DFT results

DFT-r2SCAN predicts that Ba6CaMg (I4/mmm) (remark: doubtful: it relaxed to a cell whose proportions differ from the given one's by over 8%) has a second-order elastic constant C33 of 10.33 GPa, a second-order elastic constant C44 of 9.07 GPa, a Poisson's ratio from the Hill-averaged bulk and shear moduli of 0.274, a longitudinal wave speed cL in a polycrystal of 2.219 km s⁻¹, a polycrystalline shear wave velocity of 1.238 km s⁻¹ and a θD from elastic constants of 106.4 K.
DFT-PBEsol gives Zr2VAuN (P4/mmm) a second-order elastic constant C33 of 393.4 GPa, a second-order elastic constant C44 of 73.06 GPa and a Poisson's ratio from the Hill-averaged bulk and shear moduli of 0.313.
DFT-PBEsol predicts that Sc2NbB6 (P6/mmm) has a second-order elastic constant C33 of 442.6 GPa, a second-order elastic constant C44 of 254.0 GPa, a Poisson's ratio from the Hill-averaged bulk and shear moduli of 0.116, a longitudinal wave speed cL in a polycrystal of 10.79 km s⁻¹, a polycrystalline shear wave velocity of 7.112 km s⁻¹ and a θD from elastic constants of 1098 K.
DFT-PBEsol predicts that Sc3Ni8In (P3m1) has a second-order elastic constant C33 of 275.5 GPa, a second-order elastic constant C44 of 49.15 GPa and a Poisson's ratio from the Hill-averaged bulk and shear moduli of 0.323.
DFT-PBEsol gives SrIrRh2Ga4 (R-3m) a second-order elastic constant C33 of 118.6 GPa, a second-order elastic constant C44 of 52.64 GPa, a Poisson's ratio from the Hill-averaged bulk and shear moduli of 0.266, a longitudinal wave speed cL in a polycrystal of 4.354 km s⁻¹, a polycrystalline shear wave velocity of 2.457 km s⁻¹ and a θD from elastic constants of 313.4 K.
DFT-PBEsol gives Y3Sb2Te (P-3m1) a second-order elastic constant C33 of 95.50 GPa, a second-order elastic constant C44 of 57.10 GPa, a Poisson's ratio from the Hill-averaged bulk and shear moduli of 0.256, a longitudinal wave speed cL in a polycrystal of 4.336 km s⁻¹, a polycrystalline shear wave velocity of 2.485 km s⁻¹ and a θD from elastic constants of 268.9 K.
DFT-PBEsol predicts that Cs2HfBrCl4I (I4mm) has a second-order elastic constant C33 of 14.47 GPa, a second-order elastic constant C44 of 7.07 GPa, a max. Γ phonon freq. (computed cell) of 306.9 cm^-1, a mixing energy relative to Cs2HfBr5I and Cs2HfCl5I in the I4mm structure of -0.368 meV atom⁻¹, a Poisson's ratio from the Hill-averaged bulk and shear moduli of 0.262 and a longitudinal wave speed cL in a polycrystal of 2.082 km s⁻¹.
DFT-PBEsol predicts that CaNi4Sb2 (P42/mnm) has a second-order elastic constant C33 of 206.4 GPa, a second-order elastic constant C44 of 61.25 GPa, a Poisson's ratio from the Hill-averaged bulk and shear moduli of 0.332, a longitudinal wave speed cL in a polycrystal of 4.814 km s⁻¹, a polycrystalline shear wave velocity of 2.412 km s⁻¹ and a θD from elastic constants of 320.3 K.
DFT-PBEsol predicts that Ca2Cu3Ga (P63/mmc) has a second-order elastic constant C33 of 130.4 GPa, a second-order elastic constant C44 of 32.27 GPa, a Poisson's ratio from the Hill-averaged bulk and shear moduli of 0.289, a longitudinal wave speed cL in a polycrystal of 4.666 km s⁻¹, a polycrystalline shear wave velocity of 2.540 km s⁻¹ and a θD from elastic constants of 326.7 K.
DFT-PBEsol gives WCo3Al2 (P4/mmm) a second-order elastic constant C33 of 341.2 GPa, a second-order elastic constant C44 of 175.1 GPa, a Poisson's ratio from the Hill-averaged bulk and shear moduli of 0.246, a longitudinal wave speed cL in a polycrystal of 6.518 km s⁻¹, a polycrystalline shear wave velocity of 3.783 km s⁻¹ and a θD from elastic constants of 550.7 K.
DFT-PBEsol gives ZrV4Ru5 (P4/mmm) a second-order elastic constant C33 of 339.6 GPa, a second-order elastic constant C44 of 78.79 GPa, a Poisson's ratio from the Hill-averaged bulk and shear moduli of 0.343, a longitudinal wave speed cL in a polycrystal of 6.112 km s⁻¹, a polycrystalline shear wave velocity of 2.991 km s⁻¹ and a θD from elastic constants of 415.6 K.
DFT-PBEsol predicts that YCo2Ga2 (I4/mmm) has a second-order elastic constant C33 of 182.7 GPa, a second-order elastic constant C44 of 50.35 GPa, a Poisson's ratio from the Hill-averaged bulk and shear moduli of 0.325, a longitudinal wave speed cL in a polycrystal of 5.098 km s⁻¹, a polycrystalline shear wave velocity of 2.597 km s⁻¹ and a θD from elastic constants of 347.0 K.
DFT-PBEsol gives LiAgGa2S4 (I-4) a second-order elastic constant C33 of 73.25 GPa, a second-order elastic constant C44 of 31.23 GPa, a max. Γ phonon freq. (computed cell) of 368.6 cm^-1, a Poisson's ratio from the Hill-averaged bulk and shear moduli of 0.328, a longitudinal wave speed cL in a polycrystal of 4.730 km s⁻¹ and a polycrystalline shear wave velocity of 2.392 km s⁻¹.
DFT-PBEsol predicts that VMo4 (R-3m) has a second-order elastic constant C33 of 398.3 GPa, a second-order elastic constant C44 of 142.0 GPa, a Poisson's ratio from the Hill-averaged bulk and shear moduli of 0.302, a longitudinal wave speed cL in a polycrystal of 6.630 km s⁻¹, a polycrystalline shear wave velocity of 3.530 km s⁻¹ and a θD from elastic constants of 477.9 K.
DFT-PBEsol predicts that Zr4InC2S (P-6m2) has a second-order elastic constant C33 of 265.6 GPa, a second-order elastic constant C44 of 104.7 GPa, a Poisson's ratio from the Hill-averaged bulk and shear moduli of 0.217, a longitudinal wave speed cL in a polycrystal of 6.489 km s⁻¹, a polycrystalline shear wave velocity of 3.900 km s⁻¹ and a θD from elastic constants of 504.7 K.
As measured, Nb0.5Mo0.5 (alloy, bcc, Im-3m) has a Debye temperature of 380 K (calorimetric). DFT-PBEsol predicts that NbMo (P4/nmm) has a second-order elastic constant C33 of 387.1 GPa, a second-order elastic constant C44 of 65.00 GPa, a Poisson's ratio from the Hill-averaged bulk and shear moduli of 0.340, a longitudinal wave speed cL in a polycrystal of 5.964 km s⁻¹, a polycrystalline shear wave velocity of 2.940 km s⁻¹ and a θD from elastic constants of 387.7 K.
DFT-PBEsol gives LaZnAsN (P63mc) a second-order elastic constant C33 of 71.48 GPa, a second-order elastic constant C44 of 34.35 GPa, a Poisson's ratio from the Hill-averaged bulk and shear moduli of 0.355, a longitudinal wave speed cL in a polycrystal of 4.152 km s⁻¹, a polycrystalline shear wave velocity of 1.966 km s⁻¹ and a θD from elastic constants of 243.5 K.
DFT-HSE06 gives Sn2Si4CGe5 (R3) a second-order elastic constant C33 of 199.7 GPa, a second-order elastic constant C44 of 47.25 GPa, a Poisson's ratio from the Hill-averaged bulk and shear moduli of 0.213 and a HV (empirical estimate) of 8.679 GPa.
DFT-PBEsol gives Cd2Sc3Ag (P4/mmm) a second-order elastic constant C33 of 99.40 GPa, a second-order elastic constant C44 of 58.99 GPa, a Poisson's ratio from the Hill-averaged bulk and shear moduli of 0.303, a longitudinal wave speed cL in a polycrystal of 4.534 km s⁻¹, a polycrystalline shear wave velocity of 2.410 km s⁻¹ and a θD from elastic constants of 292.7 K.
DFT-r2SCAN predicts that NaSe (sodium diselenide) (P63/mmc) has a second-order elastic constant C33 of 48.78 GPa, a second-order elastic constant C44 of 12.38 GPa, a Poisson's ratio from the Hill-averaged bulk and shear moduli of 0.266, a longitudinal wave speed cL in a polycrystal of 3.621 km s⁻¹, a polycrystalline shear wave velocity of 2.046 km s⁻¹ and a θD from elastic constants of 231.1 K.
DFT (LDA) gives YSc4 (I4/m) a second-order elastic constant C33 of 74.74 GPa, a second-order elastic constant C44 of 41.25 GPa, a Poisson's ratio from the Hill-averaged bulk and shear moduli of 0.300, a longitudinal wave speed cL in a polycrystal of 4.948 km s⁻¹, a polycrystalline shear wave velocity of 2.645 km s⁻¹ and a θD from elastic constants of 305.7 K.
SOGGA11 predicts that RbNa2Au3Sb2 (R-3m) has a second-order elastic constant C33 of 39.72 GPa, a second-order elastic constant C44 of 18.06 GPa, a max. Γ phonon freq. (computed cell) of 194.9 cm^-1, a Poisson's ratio from the Hill-averaged bulk and shear moduli of 0.238, a longitudinal wave speed cL in a polycrystal of 2.468 km s⁻¹ and a polycrystalline shear wave velocity of 1.446 km s⁻¹.
DFT-PBEsol predicts that Hf5TaFe4 (P4/mmm) has a second-order elastic constant C33 of 275.1 GPa, a second-order elastic constant C44 of 71.84 GPa, a Poisson's ratio from the Hill-averaged bulk and shear moduli of 0.309, a longitudinal wave speed cL in a polycrystal of 4.545 km s⁻¹, a polycrystalline shear wave velocity of 2.388 km s⁻¹ and a θD from elastic constants of 317.0 K.
rev-vdW-DF2 predicts that ZrHf2S6 (P-31m) has a second-order elastic constant C33 of 40.19 GPa, a second-order elastic constant C44 of 11.28 GPa and a Poisson's ratio from the Hill-averaged bulk and shear moduli of 0.214.